Simulation summary

C6H8ClNO in P2_1/c / r²SCAN+rVV10 / valence-band separation Ev1 − Ev2: 0.00 eV
Cs2Hg3Se4 in Ibam / r²SCAN+rVV10 / valence-band separation Ev1 − Ev2: 0.00 eV
KLaSiSe4 in P2_1 / r²SCAN+rVV10 / valence-band separation Ev1 − Ev2: 0.14 eV
Cs4AgAuAs2 in C2/m / r²SCAN+rVV10 / valence-band separation Ev1 − Ev2: 0.56 eV
CsBiO2 in C2/c / r²SCAN / valence-band separation Ev1 − Ev2: 0.56 eV
CaIrF5 in C2/c / r²SCAN / valence-band separation Ev1 − Ev2: 0.09 eV
RbClF4 in I4/mcm / r²SCAN / valence-band separation Ev1 − Ev2: 0.00 eV
Na3H2I in Immm / r²SCAN / valence-band separation Ev1 − Ev2: 0.20 eV
Ba2PdCl6 in P2_1/c / r²SCAN+rVV10 / valence-band separation Ev1 − Ev2: 0.00 eV
Dy2ReO5 in I4/m / r²SCAN / valence-band separation Ev1 − Ev2: 0.00 eV
BaCuInSe3 in Cmcm / r²SCAN+rVV10 / valence-band separation Ev1 − Ev2: 0.00 eV
Tl2HfBr4Cl2 in C2/m / r²SCAN+rVV10 / valence-band separation Ev1 − Ev2: 0.00 eV
BaSb2Te4 in Cmcm / r²SCAN+rVV10 / valence-band separation Ev1 − Ev2: 0.15 eV
C26H28O2S4 in P-1 / r²SCAN+rVV10 / valence-band separation Ev1 − Ev2: 1.17 eV
Sr5Ge2Te2 in Cmce / r²SCAN+rVV10 / valence-band separation Ev1 − Ev2: 0.00 eV
SrIn2P2 in R-3m / r²SCAN+rVV10 / valence-band separation Ev1 − Ev2: 1.06 eV
NaGaF4 in Pbcn / r²SCAN / valence-band separation Ev1 − Ev2: 0.00 eV
C11H15N3O3S in P-1 / r²SCAN+rVV10 / valence-band separation Ev1 − Ev2: 0.05 eV
CsRbCdBr4 in P21/m / r²SCAN+rVV10 / valence-band separation Ev1 − Ev2: 0.00 eV
cadmium formate dihydrate in P2_1/c / r²SCAN+rVV10 / valence-band separation Ev1 − Ev2: 0.05 eV
K6MgO4 in P6_3mc / r²SCAN / valence-band separation Ev1 − Ev2: 0.08 eV
AgBSe2 in Cc / r²SCAN / valence-band separation Ev1 − Ev2: 0.33 eV
Tl2InPaF8 in I-4m2 / r²SCAN / valence-band separation Ev1 − Ev2: 1.13 eV
sodium calcium sulfate in C2/c / r²SCAN / valence-band separation Ev1 − Ev2: 0.00 eV